Computed values

gaseous Co(OMe)2 (name: dimethoxocobalt) was studied in ωB97M-V//ωB97X-D3(BJ), where its ΔE for cation relaxation from the neutral equilibrium structure equals -0.28 eV and its ΔE for anion relaxation from the neutral equilibrium structure equals -0.32 eV. the gas-phase ligand exchange Rh(acac)(cod) + Si2H6 → RhH(cod) + CH3C(O)CHC(CH3)OSiH2SiH3 (acac: acetylacetonate, cod: 1,5-cyclooctadiene) was studied in PW6B95-D3(BJ)//ωB97X-D3(BJ) (remark: not checked against measurements), where its heat of reaction ΔH at 298 K equals 141.9 kJ/mol. Within harmonic transition-state theory on optB88-vdW//rev-vdW-DF2, CNH* → NH* + C* on the Si/Ti-terminated C54-TiSi2(131) surface (a < b < c) (remark: the same calculation in rev-vdW-DF2 missed its lab check on barriers) is found to have a log10 k_f(200 °C) in s⁻¹ of 1.3, a log10 k_f(300 °C) in s⁻¹ of 3.5 and a log10 k_f(400 °C) in s⁻¹ of 5.0. HfCl4 adsorbed on a full inhibitor layer of butylphosphonic acid (bound by BuPO3H2 + OH* → PC4H10O3* + H2O; 3.3 per nm²), less one molecule per cell, on amorphous HfO2 with 6.7 OH per nm² (1.19 nm² cell) was studied in r²SCAN+rVV10 (remark: not checked against measurements; includes a rearrangement of the surface; one patch of a glass that a learned potential made), where its energy of molecular adsorption, with negative values meaning bound equals -1.84 eV. Within LAK on r²SCAN geometries, an O atom (bonded to 1 In, 1 Ga and 2 Zn at 1.88 to 2.15 Å) in amorphous In-Ga-Zn oxide (In:Ga:Zn = 2:1:1) (defect-free, quenched sample 7) (remark: such values missed their lab check; a learned potential made the glass) is found to have a nuclear quadrupole coupling constant C_Q of ¹⁷O of -2.55 MHz. Within r²SCAN with HSE06 band edges, Mn_{Sn} in rutile tin dioxide (under the most favourable growth conditions for the dopant, Δμ_Mn = -4.02 eV and Δμ_Sn = -3.41 eV relative to the elemental phases) (remark: the defect may not keep this charge in a larger cell; not checked against measurements) is found to have a defect formation energy at the valence band maximum (q = +2) of 1.44 eV and a defect formation energy at the valence band maximum (q = +1) of 0.82 eV. the dissociation of gaseous TaO(OH)3⁻ into TaO(OH)2 and OH⁻ was studied in ωB97M-V//ωB97X-D3(BJ) (remark: not checked against measurements; the ion is at best metastable), where its 0 K dissociation energy equals 3.55 eV. Within GGA-PBEsol, the jump of one solute Sn atom into a neighboring Ru vacancy in Ru (P63/mmc) (2.7 Å jump with fractional vector 1, 1, 0) (remark: not checked against measurements) is found to have a forward hop barrier of 0.95 eV.